| crystal | symmetry | method | remark | result |
|---|---|---|---|---|
| NdCuGe2 | Cmcm | r2SCAN | - | elastic constant (C11) 132 GPa; elastic constant (C12) 61.3 GPa; elastic constant (C13) 64.2 GPa; elastic constant (C22) 178 GPa; elastic constant (C23) 80.6 GPa; elastic constant (C33) 133 GPa |
| CuCoSe₄ | P2₁/c | r2SCAN | - | elastic constant (C44) 48.1 GPa; elastic constant (C55) 44.9 GPa; elastic constant (C66) 45.7 GPa; elastic constant (C15) 4.7 GPa; elastic constant (C25) -0.1 GPa; elastic constant (C35) 1.5 GPa |
| Ca₂(O₂)F₂ | C2/m | r2SCAN | - | elastic constant (C46) 15.9 GPa |
| CsKMnBr₄ | P2₁/m | r2SCAN+U+rVV10 | elastically unstable | elastic constant (C11) 18.3 GPa; elastic constant (C12) 6.6 GPa; elastic constant (C13) 9.8 GPa; elastic constant (C22) 25.4 GPa; elastic constant (C23) 6.4 GPa; elastic constant (C33) 31.9 GPa |
| Cs₂CO₃ | Pnma | r2SCAN | elastically unstable | elastic constant (C11) 25.0 GPa; elastic constant (C12) 18.9 GPa; elastic constant (C13) 18.7 GPa; elastic constant (C22) 53.3 GPa; elastic constant (C23) 19.5 GPa; elastic constant (C33) 37.4 GPa |
| Pt₂Ag₅ | C2/m | r2SCAN | - | elastic constant (C46) -6.8 GPa |
| Ni₂P₃O₁₀ | P2₁/m | r2SCAN+U | - | elastic constant (C44) 32.8 GPa; elastic constant (C55) 56.0 GPa; elastic constant (C66) 58.7 GPa; elastic constant (C15) 8.6 GPa; elastic constant (C25) 19.7 GPa; elastic constant (C35) -3.2 GPa |
| MnAlB | C2/m | r2SCAN | - | elastic constant (C46) -12.2 GPa |
| HfTiS₆ | Pm | r2SCAN+rVV10 | - | elastic constant (C44) 20.9 GPa; elastic constant (C55) 10.6 GPa; elastic constant (C66) 35.9 GPa; elastic constant (C15) -0.4 GPa; elastic constant (C25) 0.6 GPa; elastic constant (C35) 1.5 GPa |
| La3Pd4Ga2 | C2/m | r2SCAN | - | elastic constant (C44) 33.0 GPa; elastic constant (C55) 16.6 GPa; elastic constant (C66) 15.2 GPa; elastic constant (C15) -2.8 GPa; elastic constant (C25) -5.6 GPa; elastic constant (C35) 7.4 GPa |
| CuGa₂Te₄ | P4̄2m | r2SCAN+rVV10 | - | elastic constant (C11) 56.3 GPa; elastic constant (C12) 37.4 GPa; elastic constant (C13) 31.5 GPa; elastic constant (C33) 58.0 GPa; elastic constant (C44) 25.0 GPa; elastic constant (C66) 18.2 GPa |
| Pd₆Al₅ | Immm | r2SCAN | - | elastic constant (C44) 52.0 GPa; elastic constant (C55) 13.8 GPa; elastic constant (C66) 70.6 GPa |